formula & symmetry & method & remark & result \\
\hline
SrHfTeO$_{6}$ & No. 163 & HSE06 & - & theoretical lowest direct bandgap 4.98 eV; theoretical energy gap including spin-orbit interaction 4.84 eV; theoretical SOC-corrected minimum direct gap 4.95 eV \\
Zn$_{3}$BeO$_{4}$ & No. 31 & GW (G₀W₀@r²SCAN) & - & theoretical lowest direct bandgap 4.14 eV; quasiparticle renormalization factor Z at the VBM 0.78; quasiparticle residue at the bottom of the conduction band 0.83; theoretical energy gap including spin-orbit interaction 4.13 eV; theoretical SOC-corrected minimum direct gap 4.13 eV \\
C$_{12}$H$_{8}$O$_{2}$ & No. 14 & HSE06 & - & theoretical lowest direct bandgap 1.71 eV; theoretical energy gap including spin-orbit interaction 1.55 eV \\
C$_{20}$H$_{14}$ClNO$_{4}$ & No. 2 & HSE06 & - & theoretical lowest direct bandgap 3.41 eV; theoretical energy gap including spin-orbit interaction 3.37 eV \\
Ba$_{3}$CeCrS$_{6}$ & No. 167 & HSE06 & - & theoretical lowest direct bandgap 2.37 eV \\
Ra2SrIrO6 & Fm-3m & HSE06 & - & theoretical lowest direct bandgap 1.90 eV \\
AgAuBr2 & C2/m & HSE06 & - & theoretical lowest direct bandgap 2.95 eV; theoretical energy gap including spin-orbit interaction 2.61 eV; theoretical SOC-corrected minimum direct gap 2.81 eV \\
Rb$_{2}$SmYSe$_{4}$ & No. 10 & HSE06 & 4f levels left out & theoretical lowest direct bandgap 2.70 eV \\
Ba$_{3}$CrN$_{4}$ & No. 61 & HSE06 & - & theoretical lowest direct bandgap 2.30 eV; theoretical energy gap including spin-orbit interaction 2.29 eV \\
KTl$_{2}$MoCl$_{6}$ & No. 166 & r²SCAN+U+rVV10 & - & theoretical lowest direct bandgap 3.71 eV; theoretical energy gap including spin-orbit interaction 3.62 eV \\
barium bismuth niobium oxide (BaBiNbO6) & P-31c, No. 163 & r²SCAN & - & theoretical lowest direct bandgap 1.97 eV; theoretical energy gap including spin-orbit interaction 1.98 eV \\
Ag$_{4}$BeF$_{6}$ & No. 9 & HSE06 & - & theoretical lowest direct bandgap 2.34 eV; theoretical energy gap including spin-orbit interaction 2.29 eV \\
K$_{3}$Ca$_{2}$BiO$_{6}$ & No. 12 & r²SCAN & - & theoretical lowest direct bandgap 2.53 eV; theoretical energy gap including spin-orbit interaction 2.35 eV \\
CsNaPtBr$_{6}$ & No. 149 & r²SCAN+rVV10 & - & theoretical lowest direct bandgap 2.05 eV; theoretical energy gap including spin-orbit interaction 1.93 eV \\
C$_{14}$H$_{8}$Cl$_{2}$N$_{2}$O$_{2}$ & No. 14 & HSE06 & - & theoretical lowest direct bandgap 3.23 eV; theoretical energy gap including spin-orbit interaction 3.17 eV \\
K$_{3}$TlCe$_{2}$S$_{6}$ & No. 12 & r²SCAN+rVV10 & - & theoretical lowest direct bandgap 0.46 eV; theoretical energy gap including spin-orbit interaction 0.31 eV \\
Sc$_{2}$TeO$_{6}$ (scandium tellurate) & No. 136 & HSE06 & - & theoretical lowest direct bandgap 4.35 eV; theoretical energy gap including spin-orbit interaction 4.35 eV; theoretical SOC-corrected minimum direct gap 4.35 eV \\
Ac$_{2}$SF$_{4}$ & No. 166 & HSE06 & - & theoretical lowest direct bandgap 5.29 eV; theoretical energy gap including spin-orbit interaction 5.19 eV; theoretical SOC-corrected minimum direct gap 5.19 eV \\
Rb$_{2}$NaPdF$_{6}$ & No. 139 & HSE06 & - & theoretical lowest direct bandgap 2.75 eV \\
Bi$_{4}$MgS$_{7}$ & No. 8 & GW (G₀W₀@r²SCAN) & - & theoretical lowest direct bandgap 1.85 eV; quasiparticle renormalization factor Z at the VBM 0.75; quasiparticle residue at the bottom of the conduction band 0.79; theoretical energy gap including spin-orbit interaction 1.04 eV; theoretical SOC-corrected minimum direct gap 1.06 eV \\
K$_{2}$Cr$_{2}$TiTe$_{6}$ & No. 12 & HSE06 & - & theoretical lowest direct bandgap 0.57 eV \\
Fr2TaF7 & C2/c & r²SCAN & - & theoretical lowest direct bandgap 6.12 eV; theoretical energy gap including spin-orbit interaction 6.02 eV; theoretical SOC-corrected minimum direct gap 6.02 eV \\
CaCoGeO$_{4}$ & No. 62 & HSE06 & - & theoretical lowest direct bandgap 4.02 eV \\
Cu$_{2}$ZnSiSe$_{2}$S$_{2}$ & No. 5 & HSE06 & - & theoretical lowest direct bandgap 2.06 eV; theoretical energy gap including spin-orbit interaction 2.05 eV \\
Rb2Mg5P4 & Cmcm & HSE06 & - & theoretical lowest direct bandgap 2.71 eV; theoretical energy gap including spin-orbit interaction 2.70 eV \\
Li$_{2}$AgZrF$_{8}$ & No. 82 & r²SCAN & - & theoretical lowest direct bandgap 0.90 eV \\
CrMo$_{2}$S$_{4}$ & No. 15 & HSE06 & - & theoretical lowest direct bandgap 0.97 eV \\
BiMn$_{2}$PaO$_{8}$ & No. 119 & HSE06 & - & theoretical lowest direct bandgap 2.03 eV; theoretical energy gap including spin-orbit interaction 1.92 eV \\
Ba$_{2}$PmBiO$_{6}$ & No. 12 & HSE06 & 4f levels left out & theoretical lowest direct bandgap 3.66 eV; theoretical energy gap including spin-orbit interaction 3.57 eV; theoretical SOC-corrected minimum direct gap 3.68 eV \\
Rb2Co3Se4 & Fmmm & HSE06 & - & theoretical lowest direct bandgap 2.38 eV \\
CsLiAm$_{2}$O$_{4}$ & No. 63 & HSE06 & - & theoretical lowest direct bandgap 1.77 eV \\
PNH2F2 & P21/c & HSE06 & - & theoretical lowest direct bandgap 5.84 eV; theoretical energy gap including spin-orbit interaction 5.78 eV \\